Within r2SCAN+U shifted to the HSE06 gap, BiCoIrO6 in P42nm is found to have an ordinary refractive index at 589 nm of 2.87 and a refractive index along the c axis at 589 nm of 3.74.

Within r2SCAN+U shifted to the HSE06 gap, AgNi(SO4)2 in C2/m, No. 12 is found to have a nb(589 nm) of 1.47, a RI at 589 nm (vibration direction 16° from a) of 2.04 and an index of refraction at 589 nm for light polarized 20° from the c-axis of 2.67.

Within r2SCAN+U+rVV10 shifted to the HSE06 gap, C4H6FeO6 in P212121 is found to have a refractive index na at 589 nm of 1.65, a nb(589 nm) of 1.69 and a refractive index along the c axis at 589 nm of 1.65.

Tl2InI3 in Immm, No. 71 was studied in r2SCAN+rVV10 shifted to the HSE06 gap, where its refractive index na at 589 nm equals 2.81, its nb(589 nm) equals 2.83 and its refractive index along the c axis at 589 nm equals 2.81.

Ba2CdPuS5 in Cmc2_1, No. 36 was studied in r2SCAN+rVV10 shifted to the HSE06 gap, where its refractive index na at 589 nm equals 2.80, its nb(589 nm) equals 2.61 and its refractive index along the c axis at 589 nm equals 2.47.

Within r2SCAN+rVV10 shifted to the HSE06 gap, K3PaSe4 in Cmmm is found to have a refractive index na at 589 nm of 2.15, a nb(589 nm) of 2.46 and a refractive index along the c axis at 589 nm of 2.44.

Within r2SCAN+rVV10 shifted to the HSE06 gap, C9H12N6O5 in P-1 is found to have an index of refraction at 589 nm along a principal axis tilted 41° from b of 1.55, a RI at 589 nm (vibration direction 5° from a) of 1.77 and an index of refraction at 589 nm for light polarized 28° from the c-axis of 2.06.

Within r2SCAN+U shifted to the HSE06 gap, Sr4Mn3O10 in Cmce is found to have a refractive index na at 589 nm of 2.18, a nb(589 nm) of 2.26 and a refractive index along the c axis at 589 nm of 2.26.

Within r2SCAN shifted to the HSE06 gap, SrZnAsF in P4/nmm, No. 129 is found to have an ordinary refractive index at 589 nm of 3.05 and a refractive index along the c axis at 589 nm of 2.66.

Rb2HfIBr5 in I4mm was studied in r2SCAN+rVV10 shifted to the HSE06 gap, where its ordinary refractive index at 589 nm equals 1.97 and its refractive index along the c axis at 589 nm equals 2.00.

Te2O3F3 in R-3, No. 148 was studied in r2SCAN+rVV10 shifted to the HSE06 gap, where its ordinary refractive index at 589 nm equals 1.97 and its refractive index along the c axis at 589 nm equals 1.84.

Ag2UO2F4 in C2/m, No. 12 was studied in r2SCAN shifted to the HSE06 gap, where its RI at 589 nm (vibration direction 36° from a) equals 1.79, its nb(589 nm) equals 1.88 and its index of refraction at 589 nm for light polarized 45° from the c-axis equals 2.04.

BiTaO4 in Cm, No. 8 was studied in r2SCAN shifted to the HSE06 gap+SOC, where its index of refraction at 589 nm for light polarized 11° from the c-axis equals 2.20, its nb(589 nm) equals 2.24 and its RI at 589 nm (vibration direction 16° from a) equals 2.27.

orthorhombic Gd2TiO5 was studied in r2SCAN shifted to the HSE06 gap, where its refractive index na at 589 nm equals 2.05, its nb(589 nm) equals 2.04 and its refractive index along the c axis at 589 nm equals 2.06.

Within r2SCAN+U+rVV10 shifted to the HSE06 gap, (NH4)2Co(SO4)2·6H2O in P21/c is found to have a RI at 589 nm (almost normal to the bc plane) of 1.53, a nb(589 nm) of 1.54 and an index of refraction at 589 nm for light polarized 7° from the c-axis of 1.54. Measurements on (NH4)2Co(SO4)2·6H2O (P21/c) find a refractive index of 1.503 (monoclinic, at 589 nm, greatest principal value).

CsPaH2Cl8 in P-1 was studied in r2SCAN+rVV10 shifted to the HSE06 gap, where its RI at 589 nm (vibration direction 25° from a) equals 1.76, its index of refraction at 589 nm along a principal axis tilted 23° from b equals 1.77 and its index of refraction at 589 nm for light polarized 29° from the c-axis equals 1.81.